Calculated properties

| crystal | space group | system | functional | remark | result |
|---|---|---|---|---|---|
| tetragonal P42/nmc HfO<sub>2</sub> | - | polar-phase (001) in-plane lattice, ε<sub>∥</sub> = -2%, this phase in its lowest-energy epitaxial orientation | DFT (PBEsol) | the same calculation in r2SCAN+rVV10 missed its lab check; functionals disagree widely | average low-frequency dielectric constant at constant strain 79.5; mechanically clamped static dielectric constant in the film's thickness direction, with the fourfold axis in that direction 17.6; minimum principal static dielectric constant (clamped, constant strain) 17.6; intermediate principal clamped static permittivity ε^S 85.0; largest principal static relative permittivity ε^S 136.0 |
| InGaZnO<sub>4</sub> | P2/m, #10 | Si<sub>Ga</sub>–Si<sub>Ga</sub> complex, Ga and Zn ordered in rows, charge +2, Ci but nearly C2h symmetry, local vibrational mode: the 3rd highest of 8 | DFT (r2SCAN) | - | proportion of the vibrational mode's kinetic energy carried by one atom of the defect's silicon pair 0.23; proportion of the vibrational mode's kinetic energy carried by the other atom of the defect's Si pair 0.21; proportion of the vibrational mode's kinetic energy carried by an O neighbour 1.66 Å away from the Si of the defect (greatest share of 4 such neighbours) 0.14; mode kinetic energy fraction on O at 1.66 Å from the defect Si atom (2nd highest value among 4 such neighbors) 0.13; mode kinetic energy fraction on O at 1.66 Å from the defect Si atom (3rd highest value among 4 such neighbors) 0.12; E<sub>kin</sub>(atom)/E<sub>kin</sub>(mode) for O at 1.66 Å from the defect Si (rank 4 of 4 such atoms, largest share first) 0.11 |
| a-SiO<sub>2</sub> (4.1 OH/nm²) | - | reaction Mo(CO)6 → Mo(CO)5* + CO at a full inhibitor layer of trimethoxy(propyl)silane (bound by Si(nPr)(OMe)3 + H* → SiC5H13O2* + CH4O; 2.8 per nm²), less one molecule per cell,, 1.45 nm² periodic slab, gas held at 10 Pa | transition-state theory on rev-vdW-DF2//r2SCAN+rVV10 | not checked against measurements; one patch of a glass that a learned potential made; the slab has a lower form; with estimated vibrations | activation energy for reaction out of the adsorbed state from the Arrhenius equation at 250 °C 1.23 eV; log10 k<sub>fwd</sub> (k<sub>fwd</sub> in s⁻¹, adsorbed reactant) at 250 °C -0.2; log10 of the reverse rate constant in s⁻¹ at 250 °C 7.7; log10 of the reaction probability per impingement at T = 250 °C -12.2 |
| hydroxylated monoclinic ZrO<sub>2</sub>(-111) with 4.5 bridging OH nm⁻² | - | reaction Ru(tmm)(CO)3 → Ru(tmm)(CO)2* + CO (Ru(tmm)(CO)3 = tricarbonyl(trimethylenemethane)ruthenium) at a full inhibitor layer of 3-hexyne (bound by hexyne + H* → C6H11*; 3.0 per nm²), less one molecule per cell,, 1.33 nm² periodic slab, gas held at 10 Pa | transition-state theory on optB88-vdW//r2SCAN+rVV10 | not checked against measurements; an unconfirmed saddle; the reference layer relaxed to a lower form; the separated products may be too high; with estimated vibrations | lg(r<sub>net</sub> / s⁻¹) per site, competing pathways excluded, T = 150 °C -16.4; lg(r<sub>net</sub> / s⁻¹) per site, competing pathways excluded, T = 250 °C -13.4; lg(r<sub>net</sub> / s⁻¹) per site, competing pathways excluded, T = 350 °C -11.3 |
| Ru(0001)/N/Ru(0001) sandwich (hcp Ru, 7 N atoms per nm²) | - | layers listed bottom to top, close-packed directions aligned | LAK + Landauer transport | the same calculation in r2SCAN missed its lab check on sharp joins of pure metals; an idealized interface | RA 0.590 fΩ m²; R̄ 50.2 %; G/A (Landauer) 0.8505 ×10¹⁵ S/m² |
| clean Mo(110) surface | - | reaction Mo(PhEt)2 → C16H19Mo* + H* (by C-H scission; Mo(PhEt)2 = bis(ethylbenzene)molybdenum) at a full inhibitor layer of acetylacetone (enol) (bound by Hacac → C5H7O2* + ½ H2; 3.3 per nm²), less one molecule per cell,, 1.54 nm² periodic slab, gas held at 10 Pa | transition-state theory on r2SCAN+rVV10 | not checked against measurements; with estimated vibrations | activation energy for reaction out of the adsorbed state from the Arrhenius equation at 250 °C 0.59 eV; log10 of the forward prefactor in s⁻¹ at 250 °C, with the adsorbed state as the initial state 12.5; log10 k<sub>fwd</sub> (k<sub>fwd</sub> in s⁻¹, adsorbed reactant) at 250 °C 6.8; log10 of the reverse rate constant in s⁻¹ at 250 °C 0.9; log10 of the reaction probability per impingement at T = 250 °C -3.7 |
| a-Al<sub>2</sub>O<sub>3</sub> (7.2 OH/nm²) | - | reaction O-H* + MoOCl4 → O-MoOCl3* + HCl at a full inhibitor layer of acetylacetone (enol) (bound by Hacac + OH* → C5H7O2* + H2O; 3.6 per nm²), 1.11 nm² periodic slab, gas held at 10 Pa | transition-state theory on HSE06-D3(BJ)//r2SCAN+rVV10 | not checked against measurements; a product has no bond to the surface, and might desorb; from a constrained structure, not a true saddle; one patch of a glass that a learned potential made; the slab has a lower form; with estimated vibrations | log10 of the reverse rate constant in s⁻¹ at 400 °C 10.9 |
| K single atom + 2 V_S (adjacent, both top layer) in free-standing 1H-MoS<sub>2</sub> monolayer | - | - | r2SCAN+rVV10 | this method missed its lab check | E<sub>ads</sub> at the most favorable site, referenced to the isolated atom, positive for binding 3.05 eV; saddle-point energy for permeation relative to the free atom 6.39 eV; most favorable site energy measured from bulk potassium -2.13 eV; saddle-point energy for K permeation through the sheet, relative to bulk K 7.31 eV; ΔE at the most stable site, relative to an adatom on the defect-free sheet -1.11 eV; energy change from an adatom on the pristine sheet to the transition state for crossing the sheet 8.33 eV |
| acetic acid adsorbed on GaN(0001), with NH2 on three in four of the top Ga atoms and NH3 on the rest | - | coverage 0.95 × 10¹⁴ cm⁻², molecular state | r2SCAN+rVV10 | not checked against measurements; the slab has an unscreened polarization field; at best metastable, as a reacted form is lower in r2SCAN+rVV10 | E<sub>ads</sub> (negative for stable adsorption) -0.65 eV |
| HfO<sub>2</sub> in the tetragonal P42/nmc phase with 12.5% titanium substitution on the cation sublattice | - | polar-phase (111) in-plane lattice, ε<sub>∥</sub> = 0%, this phase in its lowest-energy epitaxial orientation, single quasirandom Hf<sub>28</sub>Ti<sub>4</sub>O<sub>64</sub> supercell | r2SCAN+rVV10 | this method missed its lab check; the tetragonal cell is distorted, and is tetragonal only on average | average low-frequency dielectric constant at constant strain 31.0; static relative permittivity perpendicular to the film plane, strain held fixed, 4-fold axis inclined about 55° to the normal 30.6; minimum principal static dielectric constant (clamped, constant strain) 18.6; intermediate principal clamped static permittivity ε^S 35.9; largest principal static relative permittivity ε^S 38.4 |
| Ge | Fd-3m, #227 | substitutional Ti solute on the Ge site at a coherent (111) twin boundary, 0 charge state, referenced to the corresponding site in the bulk | HSE06 on r2SCAN geometries (VASP) | not checked against measurements | site energy at 1.2 Å from the fault center (hexagonal stacking) -0.093 eV; relative energy of the site with local cubic stacking at a distance of 2.1 Å from the middle of the fault -0.051 eV |
| HBr + Ga(OH)<sub>2</sub>(OGa(OH)<sub>2</sub>(H<sub>2</sub>O))(H<sub>2</sub>O) → GaBr(OH)<sub>2</sub>(H<sub>2</sub>O) + Ga(OH)<sub>3</sub>(H<sub>2</sub>O) in aqueous solution | - | un-ionized molecules at 1 M in pure water, without explicit solvation | ωB97M-V/SMD//B3LYP-D4 | checked against only a few measurements | Δ<sub>r</sub>G(25 °C) -35.3 kJ mol⁻¹; E<sub>el</sub>(products) − E<sub>el</sub>(reactants) -31.0 kJ mol⁻¹ |